Calculated properties

monoclinic PbAg7F12 [Cm] by r2SCAN -> electron occupation of the 4d subshell per silver atom 9.7, mean energy of the filled silver 4d states measured from the Fermi level -1.97 eV, electron occupation of the 6s subshell per lead atom 1.9, mean energy of the filled lead 6s states measured from the Fermi level -5.96 eV, electron occupation of the 6p subshell per lead atom 0.7, mean energy of the filled lead 6p states measured from the Fermi level -4.33 eV
BaPd3Zn9 [C2/m] by r2SCAN -> electron occupation of the 5p subshell per barium atom 6.0, mean energy of the filled barium 5p states measured from the Fermi level -13.44 eV, electron occupation of the 4d subshell per palladium atom 9.6, mean energy of the filled palladium 4d states measured from the Fermi level -3.36 eV, electron occupation of the 3d subshell per zinc atom 10, mean energy of the filled zinc 3d states measured from the Fermi level -7.55 eV